{"compound": "AuSb8", "space_group": "#164", "method": "DFT (r2SCAN)", "density [g/cm³]": 7.32, "cohesive energy [eV/atom]": 2.64, "states at Fermi level [per eV per atom]": 0.246}
{"compound": "Li4MgTiAl2", "space_group": "R-3m", "method": "DFT (r2SCAN)", "density [g/cm³]": 1.96, "energy above competing phases [meV/atom]": 186, "cohesive energy [eV/atom]": 2.49, "states at Fermi level [per eV per atom]": 0.38}
{"compound": "InReO4", "space_group": "I41/a", "method": "r2SCAN+rVV10", "density [g/cm³]": 6.05, "energy above competing phases [meV/atom]": 233, "cohesive energy [eV/atom]": 5.25}
{"compound": "Na2AuBi", "space_group": "#194", "method": "DFT (r2SCAN)", "density [g/cm³]": 7.06, "energy above competing phases [meV/atom]": 43, "cohesive energy [eV/atom]": 2.37, "states at Fermi level [per eV per atom]": 0.05}
{"compound": "Ta2NiH", "space_group": "I4/mcm", "method": "DFT (r2SCAN)", "density [g/cm³]": 14.37, "energy above competing phases [meV/atom]": 1, "cohesive energy [eV/atom]": 5.98, "states at Fermi level [per eV per atom]": 0.55}
{"compound": "LiMgVO4", "space_group": "Imma", "method": "DFT (r2SCAN)", "density [g/cm³]": 3.48, "energy above competing phases [meV/atom]": 8, "cohesive energy [eV/atom]": 5.49}
{"compound": "TiNb2MoHg", "space_group": "#107", "method": "r2SCAN+rVV10", "density [g/cm³]": 10.04, "energy above competing phases [meV/atom]": 102, "cohesive energy [eV/atom]": 5.06, "states at Fermi level [per eV per atom]": 1.10}
{"compound": "AgO", "space_group": "#148", "method": "DFT (r2SCAN)", "density [g/cm³]": 7.88, "energy above competing phases [meV/atom]": 34, "cohesive energy [eV/atom]": 2.98, "states at Fermi level [per eV per atom]": 0.57, "measured": "AgO (P21/c): density 7.4 g/cm³ (pycnometer)"}